single Zr_Si defect in the first atomic layer of Co/Si-terminated CoSi(100) by r2SCAN+rVV10 on rescaled rev-vdW-DF2 geometries (remark: the same calculation in rev-vdW-DF2 missed its lab check on pure metals; the slab may have a lower magnetic state; the clean slab may be magnetic) -> substitutional energy of Zr at the Si site (μ_Zr and μ_Si from the pure solids) 0.04 eV
gas-phase dissociation BMe2(dmp) → BMe(dmp) + CH3, dmp: 3-dimethylaminopropyl by r2SCAN-D4//ωB97X-D3(BJ) (remark: not checked against measurements) -> bond cleavage energy at 0 K 3.65 eV
amorphous HfO2 on monolayer WS2, Hf atom (bonded to 5 O at 1.94 to 2.56 Å and 1 S at 2.93 Å; 2.0 Å from the defect's centre; 1.4 Å into the amorphous HfO2 from the interface) at an O dangling bond (backed by two Hf) (charge -1; 1.2 Å into the amorphous HfO2 from the interface) in a stack by HSE06 ΔSCF on HSE06+D3(BJ) geometries (remark: atoms' shifts narrowly missed their lab check; one small model of the interface; the frozen core made Hf's shifts 21% too large in test molecules) -> Hf 4f BE shift vs. the same atom without the defect -0.73 eV
bare (010) face of beta-Ga$_{2}$O$_{3}$, F atom (bonded to Ga of the surface) of reacted MoF6 (split into F4Mo (on Ga and O) and 2 × F (on Ga)), 0.73 nm⁻² coverage by HSE06 ΔSCF on r2SCAN+rVV10 geometries (remark: its lab check passed, but had no case like this; the surface is metastable, as it has a lower form; other products may be lower) -> F 1s core-level binding energy (CLBE, from the surface's pre-adsorption vacuum level, aligned to one measured peak) 689.45 eV
HfSiO4 in I41/amd, P on Si's site next to a vacancy of O, charge 0, spin 1/2, about Cs symmetry, nucleus: P with 3 O at 1.61 to 1.64 Å, part of the defect, 3.06 Å from the atom with the most spin by DD-PBE0 on HSE06 geometries (remark: this charge is never the stable one; the isotropic part lacks core polarization) -> isotropic hfcc a(³¹P) 1151 MHz, dipolar ³¹P hyperfine coupling T (A∥ = A$_{iso}$ + 2T) 35.4 MHz
monoclinic hafnia in #14, osmium-on-hafnium substitution, charge +1, spin 3/2, about C1 symmetry, nucleus: O with 1 Os at 1.94 Å and 2 Hf at 2.11 Å, 1.94 Å from the atom with the most spin by r2SCAN on HSE06 geometries -> oxygen-17 quadrupole coupling constant (QCC) -4.07 MHz, Voronoi atomic spin population ρ 0.119 electrons
Ni atom adsorbed on the Al-terminated NiAl(100) surface by RPBE//rev-vdW-DF2 (remark: the same calculation in rev-vdW-DF2 missed its lab check) -> E$_{f}$ vs. bulk Ni -0.38 eV
m-zirconium dioxide, cobalt-on-zirconium substitution, charge -1, spin 2, about C1 symmetry, nucleus: O with 3 Zr at 2.11 to 2.21 Å and 1 Co at 2.33 Å, 2.33 Å from the atom with the most spin by DD-PBE0 on HSE06 geometries -> isotropic ¹⁷O hyperfine constant A$_{iso}$ -7.36 MHz, anisotropic part b of the ¹⁷O hyperfine interaction (A∥ = a$_{iso}$ + 2b) -2.35 MHz, oxygen-17 quadrupole coupling constant (QCC) -1.29 MHz, Voronoi atomic spin population ρ 0.043 electrons